{"formula": "Hf2N(110) surface", "sg": "Pnnm", "case": "Hf-terminated, with Hf and 2 N beneath", "xc": "r²SCAN", "tensile surface stress τ averaged over in-plane directions [N/m]": 1.5}
{"formula": "LaRu3B2(11-21) surface", "sg": "P6/mmm", "case": "terminated by half a plane of Ru, with LaRu2B2 beneath", "xc": "r²SCAN", "tensile surface stress τ averaged over in-plane directions [N/m]": 1.8}
{"formula": "Ti3GeN", "sg": "Cmcm", "case": "(130) surface, ending in Ge over 3 Ti", "xc": "r²SCAN", "tensile surface stress τ averaged over in-plane directions [N/m]": 2.5}
{"formula": "CuWO4", "sg": "P-1", "case": "(110) surface, ending in O over WO", "xc": "r²SCAN", "tensile surface stress τ averaged over in-plane directions [N/m]": -0.7}
{"formula": "PdAl2(110) surface", "sg": "Fm-3m", "case": "PdAl2-terminated, with PdAl2 beneath", "xc": "r²SCAN", "tensile surface stress τ averaged over in-plane directions [N/m]": 0.4}
{"formula": "ZrTiN2", "sg": "R-3m", "case": "(10-14) surface, ending in ZrTiN2 over ZrTiN2", "xc": "r²SCAN", "tensile surface stress τ averaged over in-plane directions [N/m]": 4.1}
{"formula": "ZnTe(10-12) surface", "sg": "P6422", "case": "ZnTe-terminated, with ZnTe and ZnTe beneath", "xc": "r²SCAN+rVV10", "tensile surface stress τ averaged over in-plane directions [N/m]": 0.5}
{"formula": "Sb2S3", "sg": "C2/m", "case": "(20-1) surface, ending in SbS over SbS and S", "xc": "r²SCAN+rVV10", "tensile surface stress τ averaged over in-plane directions [N/m]": 0.0}